Calculated properties

We ran HISS on a Ga self-interstitial (Ga_i) in zinc-blende gallium monophosphide (F-43m) (spin-polarized, total moment 1 μB at charge state 0 and 0 μB at charge state -1) (remark: one charge is never the lowest (negative U); such values missed their lab check) and found that its emission width at 0 K (electron capture at charge 0) is 0.17 eV.

When a substitutional B impurity at the Si site complexed with a substitutional P impurity at the Si site (BSi–PSi) in sinoite (disilicon dinitride oxide) (charge -1, spin 1/2, about C1 symmetry, nucleus: N with 3 Si at 1.71 to 1.75 Å, 3.03 Å from the atom with the most spin) is calculated with HSE06 (remark: this charge is never the stable one), the principal ¹⁴N hyperfine value (smallest in size) is 15.7 MHz, the principal ¹⁴N hyperfine value (middle in size) is 15.8 MHz, the principal ¹⁴N hyperfine value (largest in size) is 20.2 MHz and the core-polarization part of the isotropic ¹⁴N hyperfine coupling is -0.97 MHz.

We ran DD-RSH-CAM on a substitutional Fe impurity at the Si site (FeSi) in zircon-type hafnium(IV) silicate (remark: this method missed its lab check on levels) and found that its emission width at 300 K (hole capture at charge -2) is 0.75 eV.

When near-interface Hf_Si in SiO2/4H-SiC (polar faces) (2.5 Å into the amorphous SiO2 from interface 2, the C face, (000-1), of 4H-SiC against SiO2, at a site bonded to 1 C + 3 O) is calculated with HSE06 (remark: one site in one model; one charge is only metastable; includes a wider rearrangement of the stack; its rebonding leaves an atom further out short of a bond; this method missed its lab check), the vertical level above valence band of 4H-SiC (charge +2 to +1) is 0.45 eV, the relaxation energy after the vertical transition (charge +2 to +1) is 0.48 eV and the mass-weighted displacement ΔQ between the charge states (+2/+1) is 1.9 amu^½ Å.

When RhH(PF3)4* → Rh(PF3)4* + H* on Rh(111) precovered with 5.7 CO/nm² (A = 1.57 nm²) is calculated with rev-vdW-DF2 (remark: this method missed its lab check on clean surfaces' barriers), the activation barrier from the adsorbed reactant is 0.23 eV.

We ran rev-vdW-DF2//r²SCAN+rVV10 on the reaction Sc* + 3 F* + HBr(g) → Sc vacancy + ScF2Br(g) + HF(g) at a top Sc atom (originally bonded to 6 F) on sixfold-coordinated site on ScF3(100) (cell area 1.62 nm²) (remark: r2SCAN+rVV10 missed its lab check on which materials etch; includes a rearrangement of the surface; the vacancy's form may be peculiar to r2SCAN+rVV10) and found that its overall reaction energy per atom removed is 4.48 eV.

We ran HSE06 on Cl on O's site in amorphous In-Zn oxide (In:Zn = 1:2) (at an O site originally bonded to Zn at 1.96 Å, Zn at 2.03 Å, In at 2.06 Å, In at 2.46 Å) (remark: a learned potential made the glass; not checked against measurements; one site in one model; includes a lasting rearrangement of the glass) and found that its reaction energy of filling the O vacancy (negative if favourable) (from ½Cl2, charge 0 when empty and +1 when filled, Fermi level at the conduction band minimum) is -1.50 eV.

When Be on C's site in 4H-SiC (P63mc) (4H polytype, charge +1, spin 3/2, on the quasi-cubic site of C, about C3v symmetry, nucleus: Si with 4 C at 1.87 to 1.89 Å, 4.79 Å from the atom with the most spin, mean of 6 alike) is calculated with PBEsol on HSE06 geometries (remark: this charge is never the stable one; the isotropic part lacks core polarization), the isotropic ²⁹Si hyperfine coupling a is -3.43 MHz and the axial ²⁹Si hyperfine coupling b (A∥ = a + 2b) is -0.94 MHz.

We ran r²SCAN ΔSCF on r²SCAN+rVV10 geometries on an O atom (bonded to Ru, and to La of the surface; one of 3 alike) of intact adsorbed RuO4 on bare hexagonal La2O3(0001) (coverage 0.83 per nm²) (remark: its lab check passed, but had no case like this; the substrate's O line converged slowly) and found that its initial-state part of the O 1s shift (relative to the substrate's own line) is 3.17 eV.

When H2PO4⁻-mediated Si–N bond breaking in the Si(NHSiH3)F2-NHSiH3 cluster model of silicon nitride in water (plus 3 explicit H2O, etchant conc. 1 M, proceeding associatively) is calculated with ωB97M-V/SMD//B3LYP-D4 (remark: this method missed its lab check), the Gibbs energy of the product complex relative to the separated reactants (25 °C) is -37.2 kJ/mol.

We ran r²SCAN+rVV10 on GeH4 adsorbed on Si(100)-(2×1), with one NH2 and one H on each dimer, and every NH2 on the same side of the row (coverage 0.85 per nm², intact) and found that its net Bader charge on the adsorbate is 0.00 e and its vacuum level shift on adsorption is 0.00 eV.

When a C atom (in C8H19N2OW; bonded to N and 3 C; one of 2 alike) of the adsorbed product of the step O-W(NtBu)2(NMe2)* + H2O → O-W(NtBu)2(OH)* + HNMe2 (earlier: W(NtBu)2(NMe2)2 binds at O-H and loses NMe2 as HNMe2) on HfO2(-111) (monoclinic, hydroxylated, 2.3 terminal OH nm⁻² + 2.3 bridging OH nm⁻²) (areal coverage of 0.76 per square nanometer) is calculated with r²SCAN ΔSCF on r²SCAN+rVV10 geometries (remark: its lab check passed, but had no case like this; the product may have lower forms), the core-level C 1s binding energy (from the vacuum level of the adsorbate-free surface, calibrated to one measured line) is 290.96 eV.

We ran r2SCAN on a free-standing 1.06 nm thick (100) film of TiN (Fm-3m) (5 atomic layers, with 5.6 H atoms/nm² adsorbed in an ordered layer on the top face, 300 K, current along [001]) (remark: not checked against measurements; the adsorbed layer is unstable against desorbing as molecules) and found that its ballistic conductance per width (Fermi level shifted by -0.2 eV) is 12.4 G₀/nm, its ballistic conductance per width (Fermi level shifted by -0.1 eV) is 13.1 G₀/nm, its ballistic conductance per width (Fermi level shifted by +0.1 eV) is 14.6 G₀/nm and its ballistic conductance per width (Fermi level shifted by +0.2 eV) is 15.4 G₀/nm.

When a substitutional Ga impurity at the In site complexed with a substitutional N impurity at the O site (GaIn–NO) in bixbyite diindium trioxide (Ia-3) (ground-state structure at each charge state q) is calculated with r2SCAN (remark: the supercell may bias an open shell's anisotropy; not checked against measurements), the slope of the formation energy with tensile biaxial strain in the (001) plane (charge 0, minimum over orientations) is 32 meV/%, the slope of the formation energy with tensile biaxial strain in the (001) plane (charge 0, maximum over orientations) is 96 meV/%, the slope of the formation energy with tensile strain under uniaxial stress along [110] (charge 0, minimum over orientations) is -3 meV/% and the slope of the formation energy with tensile strain under uniaxial stress along [110] (charge 0, maximum over orientations) is 33 meV/%.

When Ir migration by the vacancy mechanism in VN (P-6m2) (on V's site, paired with a vacancy of V) is calculated with PBEsol on r²SCAN geometries (remark: not checked against measurements; activation energies built on it missed their lab check), the migration barrier (along [001]) is 3.18 eV, the upper bound on the migration barrier (in all three dimensions) is 3.43 eV and the top of the highest hop in which the guest moves (above the lowest guest-vacancy pair) is 0.90 eV.

We ran r²SCAN on HSE06 geometries on a substitutional C impurity at the Al site complexed with a substitutional Zn impurity at the Al site (CAl–ZnAl) in corundum (aluminum(III) oxide) (charge +1, spin 1/2, about C1 symmetry, nucleus: O with 4 Al at 1.87 to 2.02 Å, 2.53 Å from the atom with the most spin) (remark: in a test radical the isotropic part was over 25% off the all-electron value) and found that its isotropic ¹⁷O hyperfine coupling a is -15.8 MHz and its axial ¹⁷O hyperfine coupling b (A∥ = a + 2b) is -15.9 MHz.